cesium pentafluoroaluminate (Cs2AlF5) (P4/mmm, tetragonal), gallium dopant on an aluminum site, 1 out of 4 by r2SCAN+rVV10 → substitutional energy 3.6 eV
Sr2Pd4Sn3As (P-4m2), neutral Sn-on-Pd antisite (site 2 of 3), 30-atom cell, from the pure elements by DFT (r2SCAN) → ΔE_f 0.9 eV
Y2FePt3Si4 (C222), Lu substituting for Y, 1 in 6 by hybrid DFT (HSE06) → substitutional energy 0.3 eV
InGa3PSb3 (P1, triclinic) by DFT (PBEsol) (remark: doubtful: it relaxed to a cell whose proportions differ from the given one's by over 8%) → polycrystalline transverse sound velocity 2.334 km s⁻¹, Debye characteristic temperature from elastic data 255.5 K
Co4P4TeSe3 (Pc, monoclinic) by SevenNet-0 (machine-learned potential) → polycrystalline transverse sound velocity 2.437 km s⁻¹, Debye characteristic temperature from elastic data 328.5 K
IrPtSi (F-43m, cubic), (110) surface plane, 11.9 Å thick film by hybrid DFT (HSE06) (remark: doubtful: it includes the strain energy of another functional's geometry) → surface energy per unit area 2.3 J/m^2
Zr4NiZn3 (P4/mmm, tetragonal), (110) surface plane, 4.6 Å thick film by DFT (r2SCAN) → density of states N(E) averaged over approximately E_F ± 0.2 eV 0.959 states/eV per atom
PtGaGe (F-43m, cubic), neutral gallium monovacancy, 24-atom host supercell by DFT (LDA) (remark: doubtful) → density of states N(E) averaged over approximately E_F ± 0.4 eV 0.394 states/eV per atom
Y2CuAgSe4 (Pm, monoclinic) by DFT (r2SCAN) → mean atomic volume 25 A^3/atom
Ag2RuBr6 (R-3, rhombohedral), free-standing 2D crystal, layer count 1 by BEEF-vdW → largest on-site spin moment 1.246 Bohr magnetons
In4GaAsSb4 (R3m, rhombohedral), neutral antimony monovacancy (site 2 of 4), 30-atom host supercell by DFT (r2SCAN) → average outward displacement of the defect's nearest neighbors -0.296 Å, max. displacement of host atoms 0.532 Å
Ge2Si10H3, free-standing 2D crystal, Cl-terminated in place of the outermost H by DFT (r2SCAN) → ionization potential (IP) 5.8 eV